gaseous SiBrI, name: bromoiodosilylene; G0W0@ωB97X-D3(BJ)//ωB97X-D3(BJ) (remark: not checked against measurements); binding energy of occupied level 7 counted down from the HOMO, degenerate levels counted once 21.4 eV; binding energy of occupied level 8 counted down from the HOMO, degenerate levels counted once 24.5 eV
tetragonal polymorph of HfO2 (P42/nmc) with 3.12% of its cation sites taken by Sr and 6.25% by Nb, zero stress, one Hf29Nb2SrO64 special quasirandom structure (SQS); r2SCAN+rVV10 (remark: not checked against measurements; the tetragonal cell is distorted, and is tetragonal only on average); Hill bulk modulus, BH 233 GPa; VRH shear modulus 78 GPa
CF3CHO adsorbed on Ir(111) with an N precoverage of 3.9 nm⁻², 1.03 nm² surface supercell; rev-vdW-DF2; total net Bader charge summed over the adsorbate atoms -0.53 e; Δφ on adsorption 0.35 eV; largest harmonic frequency of the adsorbed species 2812 cm⁻¹
reaction Ru(acac)2(CO)2* → Ru(acac)(CO)2* + acac* on Al/Ru-terminated RuAl(110), acac: acetylacetonate; harmonic transition-state theory on r2SCAN+rVV10//rev-vdW-DF2 (remark: the same calculation in rev-vdW-DF2 missed its lab check on barriers; DFT didn't follow the whole path; the slab's lower magnetic state isn't used); log10 k_fwd (s⁻¹) at 200 °C 4.6; log10 k_fwd (s⁻¹) at 300 °C 6.2; log10 k_fwd (s⁻¹) at 400 °C 7.2; log10 of the backward rate constant in site⁻¹ s⁻¹ at 300 °C and unit coverages -6.6; base-10 logarithm of the reactive sticking coefficient at 300 °C 0.0
Ge(111), with one H on each top Ge atom, after replacing 7.2 H per nm² by Cl, removal of one surface atom as GeCl2(g), 1.25 nm² cell; HSE06//r2SCAN+rVV10 (remark: not checked against measurements; an upper bound); ΔE_removal at the most favorable site found, with any ligands drawn from the surface 3.37 eV
(-111) facet of monoclinic HfO2 hydroxylated to 2.3 terminal and 2.3 bridging OH sites per nm², band of the bend of OH bonded to two Hf (one mode per cell) at the reacting site after the step OH* + MeSO3H → O3SMe* + H2O, 1.3 nm² supercell; r2SCAN+rVV10 (remark: not checked against measurements; the product may have lower forms); per-cell infrared absorption intensity for light polarized normal to the surface 11 km/mol
CdTe (F-43m) with Cu on 3.12% of the Cd sites (4.5×10²⁰ cm⁻³), periodic array of neutral dopants, at the undoped r2SCAN+rVV10 lattice, no spin-orbit coupling; LAK on r2SCAN geometries (remark: not checked against measurements); ratio of free-hole concentration to dopant concentration 1
hydroxyl-terminated α-Al2O3(0001), 15.3 bridging OH per nm², reaction O-H* + O-MoCl4* → (O)2MoCl3* + HCl (later ligand exchange; following O-H* + MoCl5 → O-MoCl4* + HCl; the grafted Mo is bonded to one O of the surface), surface cell area 1.37 nm²; RPBE//r2SCAN+rVV10 (remark: not checked against measurements); ΔE_rxn (separated products, best site found) 0.36 eV
wurtzite AlN (P63mc), Cl on N's site, charge +2; r2SCAN + T-matrix (remark: not checked against measurements; the defect's scattering is probably a little low; a charged defect's resonance can depend on the cell's size); lowest resonance frequency of phonon scattering from scattering phase shifts, sharp and broad resonances alike 5.0 THz
reaction Sc(acac)3* → Sc(acac)2* + acac* on Al/Sc-terminated Al3Sc(111) precovered with 3.4 C2H5 per nm², 2.03 nm² cell, acac: acetylacetonate; harmonic transition-state theory on r2SCAN+rVV10//rev-vdW-DF2 (remark: the same calculation in rev-vdW-DF2 missed its lab check on clean surfaces' barriers; DFT didn't follow the whole path; may be too fast, as any rise to the separated fragments isn't counted); base-10 logarithm of the reaction probability per incident gas molecule at 300 °C, if not blocked by the layer -4.5
amorphous In-Ga-Zn oxide (In:Ga:Zn = 3:1:1), O atom (bonded to 2 In and 1 Ga at 1.86 to 2.19 Å), defect-free, quenched sample 8; r2SCAN with semicore states (remark: such values missed their lab check; a learned potential made the glass); ¹⁷O quadrupole coupling C_Q (eQV_zz/h) 5.30 MHz
conversion of adsorbed HCHO to adsorbed CH2 plus adsorbed oxygen on Ru(0001) covered beforehand by 1.3 COD per nm², 1.59 nm² cell, cod: 1,5-cyclooctadiene; RPBE//rev-vdW-DF2 (remark: not checked against measurements); ΔE of reaction with adsorbates at infinite separation -0.89 eV
amorphous In-Ga-O with In:Ga = 1:1, H atom (neighbours In at 1.76 Å (which has 5 O); nearest O at 2.65 and 2.67 Å) at interstitial H (charge -1; as H on metal; nearest metals In at 1.8 Å, Ga at 2.9 Å, Ga at 3.0 Å, Ga at 3.2 Å and Ga at 3.3 Å); LAK on r2SCAN geometries (remark: such values missed their lab check, which had only other elements; a learned potential made the glass; usually not the lowest form at this charge); ²H NMR quadrupolar coupling parameter C_Q 0.057 MHz; EFG asymmetry parameter η 0.12
C2H4 adsorbed on bare rutile TiO2(110), coverage 0.87 per nm², intact; r2SCAN+rVV10; E_def,surf 0.09 eV; deformation energy of the adsorbate 0.01 eV; adsorbate-slab interaction energy, excluding deformation energies -0.72 eV; nonlocal dispersion contribution to the adsorption energy -0.23 eV; ΔZPE of adsorption 0.06 eV; highest adsorbate harmonic frequency 3228 cm⁻¹
the reaction CO* → C* + O* on Si-terminated NiSi2(111) precovered with 15.6 Si per nm², 1.15 nm² cell; harmonic transition-state theory on optB88-vdW//rev-vdW-DF2 (remark: the same calculation in rev-vdW-DF2 missed its lab check on clean surfaces' barriers; the barrier may be too high, as the path starts above the reactants' lowest state; the surface itself rearranges); log10 k_fwd (s⁻¹) at 200 °C 1.3; log10 k_fwd (s⁻¹) at 300 °C 2.7; log10 k_fwd (s⁻¹) at 400 °C 3.7; base-10 logarithm of the reactive sticking coefficient at 300 °C -10.1
low-density amorphous structure of InGaZnO4 at 4.75 grams per cubic centimetre, O atom (neighbours In at 2.08 Å (which has 4 O), In at 2.09 Å (5 O), In at 2.13 Å (3 O); 2.43 Å from the defect) at an O vacancy (charge 0; the missing O was bonded to 2 In and 1 Ga; nearest metals In at 1.5 Å, Ga at 1.7 Å, Zn at 2.5 Å, In at 2.7 Å and Ga at 3.0 Å), 1 eV broadening applied, energy calibrant: measured ZnO peak; LAK with a full core hole on r2SCAN geometries (remark: not checked against measurements; a learned potential made the glass; includes a lasting rearrangement of the glass); σ_peak (O K-edge absorption, 1st of 4 peaks) 1.47 Mb; O K-edge XANES peak height (absolute cross section, 2nd of 4 peaks) 0.50 Mb; maximum cross-section of the 3rd of 4 peaks in the O K-edge absorption spectrum 0.55 Mb; oxygen K-edge X-ray absorption cross section at peak 4 of 4 0.42 Mb
chlorine interstitial defect in amorphous In-Ga-Zn oxide of metal composition In:Ga:Zn = 1:1:2, at a site where it rests at charge -1 as a chloride ion, with Cl bonded to Zn at 2.42 Å, Ga at 2.54 Å, Zn at 2.61 Å, Fermi level at the conduction band minimum, against ½Cl2; r²SCAN (remark: a learned potential made the glass; not checked against measurements; one site in one model; includes a lasting rearrangement of the glass); energy required to form the defect in charge state -1 -0.65 eV
the aqueous cleavage of the Si-O bond of Si(OH)2F-OSiH3 (a cluster model of SiO2) by H3PO4 with H3O⁺, 3 further explicit waters, etchant at 1 mol/L, its parts already together, associative path; LC-ωPBE-D3(BJ)/SMD//B3LYP-D4 (remark: this method missed its lab check; in ωB97M-V/SMD it lies below a neighboring minimum, so is no barrier from that side); free energy of the second transition state (2 hydrogen transfers) with respect to the isolated reactants at 25 °C 60.3 kJ mol⁻¹; free energy of the third transition state (Si-O bond breaking) with respect to the isolated reactants at 25 °C 68.6 kJ mol⁻¹
diamond (carbon), N(C)-Mg(C), Q = 0, S = 1/2, point group ~Cs; HSE06; net unpaired spin on all carbon atoms combined 0.94 electrons; net unpaired spin on all magnesium atoms combined 0.06 electrons; net unpaired spin on all nitrogen atoms combined 0.00 electrons
rock salt Al0.75Sc0.25N with C on 2.08% of the anion sites and O on 2.08% of the anion sites, zero stress, one Al36Sc12CN46O special quasirandom structure (SQS); PBEsol (remark: the same calculation in r2SCAN+rVV10 missed its lab check); relative energy (wurtzite phase = 0) 83.5 meV per formula unit
amorphous ZnSnO3, reaction Sn-O + NH3 → Sn-NH2 + H-O of one molecule with one Sn-O bond, at one 1.96 Å bond picked for a low transition state, with the attacked Sn bonded to 5 O, and the leaving O to 1 Sn and 2 Zn at angles of 110° and 112° to the bond; PBE0-D3(BJ) on r2SCAN+rVV10 geometries (remark: a learned potential made the glass; the attacked bond doesn't fully break; a higher saddle may lie on the way); calculated zone-centre energy gap of the cell at the reaction's saddle point 3.09 eV
a rearranged form of bare β-Si3N4(0001), after adsorbing 6.0 HF per nm², 1.50 nm² cell; r2SCAN+rVV10 (remark: a rebuilt layer, which a real surface needn't reach; from a provisional projection); arithmetic mean of the F-Si ICOHP over added F atoms bonded to 1 Si -8.79 eV; mean ICOBI per F–Si bond, added F with 1 Si neighbours 0.65
SiH2I/PtSi(011) (b < a < c setting, Si-terminated) with 6.3 I/nm² preadsorbed, 1.58 nm² surface supercell; optB88-vdW//rev-vdW-DF2 (remark: the same calculation in rev-vdW-DF2 missed its lab check on clean surfaces; the surface itself rearranges); formation energy referenced to gas-phase SiH4, HI and H2 -0.58 eV; weakening of adsorption relative to the clean surface (positive if weaker) 1.23 eV
ZrC (zirconium carbide) (Fm-3m), point defect F(i), alternative low-energy site, F kicks out a host C atom and occupies its site, coordinated by 6 Zr and 1 C, 0.21 Å from the nearest ideal C position, with host C displaced off-lattice; r²SCAN; d_min(F-Zr) 2.36 Å; d_min(F-C) 2.61 Å
(La, W) co-doped monoclinic ZrO2 (P21/c) with 12.5% La and 6.25% W on the cation sites, zero stress, one Zr26La4W2O64 special quasirandom structure (SQS); r2SCAN+rVV10 (remark: not checked against measurements; the monoclinic phase is strongly distorted); calculated band gap (counting any defect levels) 3.2 eV
AuAl2 (purple plague) (Fm-3m), lanthanum impurity atoms dissolved, chemical potentials bounded by the elemental phases or spontaneous vacancy formation, competing compounds not considered; RPBE on r2SCAN geometries (remark: the same calculation in r2SCAN missed its lab check; this route is in doubt); activation energy for Al-vacancy-mediated diffusion at equilibrium under Au-rich conditions, referenced to the most stable site 0.45 eV; activation energy for Al-vacancy-mediated diffusion at equilibrium under Al-rich conditions, referenced to the most stable site 1.08 eV
a-InGaZnO (In:Ga:Zn = 2:3:1), O atom (bonded to 4 In; 2.94 Å from the defect) at an O vacancy (charge 0; the missing O was bonded to 3 In; nearest metals In at 1.8 Å, In at 2.0 Å, In at 2.5 Å, Zn at 3.4 Å and Ga at 3.5 Å); r²SCAN (remark: not checked against measurements; a learned potential made the glass; with the core hole its sign may differ); O 1s binding energy shift without final-state effects, relative to the O average in the defect-free film -0.35 eV; initial-state ΔBE(O 1s) vs. the same atom without the defect 0.10 eV
CuAu-I ordered InGaAs2 (P-4m2), Pd on Ga's site, an ordered alloy, in its lowest form at each charge; r²SCAN (remark: the spin is unsure; one charge would lose its carrier to a band; not checked against measurements); (1+/0) defect level above the top of the valence band -0.03 eV; pressure coefficient of the (+1/0) transition level relative to the valence band maximum -5 meV/GPa; shift per unit pressure of the (+1/0) trap depth measured from the conduction band edge, EC − ET 101 meV/GPa
a-InGaZnO (In:Ga:Zn = 1:4:1), Ga atom (bonded to 4 O at 1.81 to 1.88 Å) (the lower in coupling of 2 such), melt-quench model no. 4, without defects; r2SCAN with semicore states (remark: such values missed their lab check; a learned potential made the glass); ⁷¹Ga quadrupolar coupling constant C_Q 17.6 MHz
(O2)_i in amorphous In–Ga–Zn–O (In:Ga:Zn = 2:1:3), located by a void, where at net charge 0 it sits as triplet molecular O2, one O free of metal bonds and the other forming a 2.39 Å Zn–O bond, electron chemical potential at the CBM, gaseous O2 as reference state; HSE06 (relaxed in HSE06) (remark: a learned potential made the glass; not checked against measurements, and a related check on crystals missed; without dispersion; one site in one model); energy required to form the defect in charge state -2 0.04 eV
Al3Hf (I4/mmm), freestanding 1.88-nm-thick (101)-oriented thin film, D0_22, 21-layer slab, both surfaces Al-terminated, cleavage plane 0.90 Å above the next Al plane, T = 300 K, transport along [1-1-1]; RPBE on rescaled r2SCAN geometries (remark: not checked against measurements; partly reconstructed from the ideal cut); ballistic conductance per unit width 9.00 G₀/nm; ballistic Landauer conductance per cross-sectional area G/A 0.366 ×10¹⁵ S/m²; per-area ballistic conductance ratio (G/A)/(G/A)_bulk 0.773; σ/σ_bulk in the constant relaxation time approximation with τ = τ_bulk 0.614
non-crystalline GeS2, one CO molecule, transition state with closest guest–host pair C···S at 2.79 Å, in one cell's bottleneck centred 2.21 Å from the nearest atom of the glass without the guest; r2SCAN+rVV10 (remark: a learned potential made the glass); highest harmonic frequency of the guest (host atoms fixed) 2140 cm⁻¹; 2nd highest harmonic frequency of the guest (host atoms fixed) 210 cm⁻¹; 3rd highest harmonic vibrational wavenumber of the guest in the rigid glass 210 cm⁻¹; 4th highest harmonic frequency of the guest (host atoms fixed) 150 cm⁻¹; 5th highest harmonic frequency of the guest (host atoms fixed) 100 cm⁻¹